{"compound": "gas-phase oxidative-addition intermediate (reactants Pt(CH₃)₂ + SiH₂Cl₂, product Pt(SiH₂Cl)(CH₃)₂Cl)", "system": "singlet state, old and new bonds both present", "method": "ωB97X-D3(BJ)", "molar entropy at 298 K and 1 bar referenced to the isolated reactants [J/(mol K)]": -163.8, "Pt···H separation in the additional bonding contact between the reactants [Å]": 1.75, "Pt-H MBO (additional reactant–reactant bond)": 0.36, "sum of Hirshfeld atomic charges Σq over the fragment from reactant 1 [e]": -0.01}
{"compound": "Si(100)-(2×1), with one H on each dimer atom", "system": "reaction Si-H* + SiHCl3 → Si-Cl* + SiH2Cl2, 1.18 nm² cell", "method": "rev-vdW-DF2//r2SCAN+rVV10", "remark": "not checked against measurements", "ΔE_rxn (separated reactants → adsorbed products) [eV]": -0.26, "reaction energy from the separated reactants to the separated products [eV]": -0.02, "energy of desorption of the volatile product [eV]": 0.24}
{"compound": "In₂O₃ bulk phase", "space_group": "Ia-3", "system": "etch reaction 1/2 In2O3(s) + 3 HCl(g) + pyridine(g) → InCl3(py)(g) + 1.5 H2O(g) (py = pyridine)", "method": "ωB97M-V//r2SCAN+rVV10", "remark": "only r2SCAN+rVV10 has a lab check's verdict", "ΔE_rxn per atom removed (overall reaction) [eV]": -1.61}
{"compound": "protonolysis reaction SiF₄(g) + HI(g) → SiF₃I(g) + HF(g)", "method": "r2SCAN-D4//ωB97X-D3(BJ)", "remark": "the same calculation in ωB97M-V missed its lab check on activation energies", "enthalpy of activation at 298 K (singlet pathway, from separated reactants) [kJ mol⁻¹]": 159.9}
{"compound": "the gas-phase reaction Cu(hfac)2(OH2) → Cu(hfac)2 + H2O", "system": "hfac: hexafluoroacetylacetonato", "method": "a collision-limit estimate on ωB97M(2)//PBE0-D3(BJ)", "remark": "not checked against measurements; at the collision or kT/h limit", "upper limit of log10 k∞ (k∞ in s⁻¹) at 400 °C": 13.1}
{"compound": "ZnO:S (P63mc, [S] = 1.2×10²¹ cm⁻³, 2.78% of O sites)", "system": "periodic dopants in the neutral charge state, lattice vectors of the r2SCAN-relaxed undoped host, spin-orbit effects omitted", "method": "LAK on r2SCAN geometries", "remark": "not checked against measurements", "free carriers per dopant in the host bands": 0.00}
{"compound": "RhAl", "space_group": "Pm-3m", "system": "free-standing 0.95 nm diameter [100] nanowire, 16 atoms per repeat, as Al8Rh8", "method": "RPBE on rescaled r2SCAN geometries", "g(EF), electronic density of states per atom at the Fermi level [states/(eV atom)]": 0.405}
{"compound": "6-cation-layer rutile (P42/mnm) TiO₂(100) slab in vacuum", "system": "2×2 cell, with 1 × (O replaced by 2 F) on each face per 54 Å² cell", "method": "one-shot HSE06 on r2SCAN+rVV10 orbitals and geometries", "remark": "this method missed its lab check; the k-mesh can miss a band edge", "ionisation potential from the bulk valence band maximum at the higher-vacuum-level face [eV]": 8.57, "IP (bulk VBM, lower-vacuum-level side) [eV]": 8.54}
{"compound": "V_O–F complex near the a-Al₂O₃/a-InGaZnO₄ interface", "system": "2.0 Å deep in a-Al₂O₃, measured from interface 2", "method": "HISS", "remark": "one site in one model; not checked against measurements", "binding energy of F relative to a free F atom (positive if bound), charge state +1 before and after binding [eV]": 7.69}
{"compound": "gas-phase reaction W(NEtMe)6 → W(NEtMe)5 + NEtMe", "method": "r2SCAN-D4//PBE0-D3(BJ)", "remark": "not checked against measurements", "BDE at 298 K [kJ mol⁻¹]": 211.2}
{"compound": "amorphous In-Ga mixed oxide with a molar In-to-Ga ratio of 1:2", "system": "O atom (bonded to 1 In and 2 Ga at 1.83 to 2.17 Å), quenched, defect-free, sample ID 2", "method": "LAK on r2SCAN geometries", "remark": "such values missed their lab check; a learned potential made the glass", "C_Q(¹⁷O) [MHz]": 4.57}
{"compound": "threefold-coordinated Ge atom with one dangling bond and three Ge neighbours, near the interface between GeO₂ and Ge(001) (model no. 2)", "system": "0.0 angstroms inside the germanium from interface 2", "method": "HISS", "remark": "one site in one model; shallow levels aren't counted", "thermodynamically stable charge state with the Fermi level at the Ge valence band maximum [e]": 0.00, "q(EF = EC), Ge [e]": -1}